First-principles data

- Nb₂CaO₆ in #12, (010) surface, thickness t = 5.7 Å: SG4 ionisation energy 6.39 eV
- Ba₂SeH₂ in #164, (101̄1) surface, thickness t = 6.9 Å: DFT-LDA ionisation energy 3.82 eV
- Ga₂Mg₂S₂Se₃, sheet: MVS ionisation energy 5.33 eV
- MnZnF4 in P21/c, (010) surface, 9.6 Å film: LDA+U (remark: not the ground state) ionisation energy 7.42 eV
- Tl₂GeF₆ in #225, (110) surface, thickness t = 12.0 Å: HSEsol ionisation energy 8.68 eV
- ZrMgN₂ in #141, (110) surface, thickness t = 14.1 Å: r2SCAN meta-GGA ionisation energy 4.00 eV
- HfSeHBr in #160, sheet, 1L nanosheet: DFT-LDA (remark: doubtful) ionisation energy 6.29 eV
- MoYN₃ in #11, (110) surface, thickness t = 6.0 Å: HISS+SOC ionisation energy 6.52 eV
- AlIn₄P₃Sb₂ in #119, (100) surface, thickness t = 4.3 Å: r2SCAN meta-GGA ionisation energy 4.93 eV
- WSrO₄ in #36, (110) surface, thickness t = 11.2 Å: mBEEF (remark: doubtful: the cells may differ in a second way, such as a distortion that only some of them made, so their differences needn't come from the stated change) ionisation energy 6.48 eV
- Pt₂Sn₂SSe₇ in #8, sheet, 2 ML: r2SCAN meta-GGA (remark: doubtful) ionisation energy 5.90 eV
- In2GaP2Sb in Cm, (010) surface, 8.4 Å film: DFT-LDA ionisation energy 5.12 eV
- Ni₄HfP₂ in #136, (001) surface, thickness t = 3.5 Å: HSE06 hybrid DFT ionisation energy 4.79 eV
- Mg₃S₂Se in #71, (010) surface, thickness t = 13.2 Å: DFT-LDA ionisation energy 5.24 eV
- SnPb₃SSe₃ in #8, (010) surface, thickness t = 4.2 Å: r2SCAN meta-GGA ionisation energy 4.88 eV
- Sn₄TiSe₁₀ in #12, sheet, 1L nanosheet: HISS (remark: doubtful: this k-mesh is coarse for a metal) ionisation energy 6.59 eV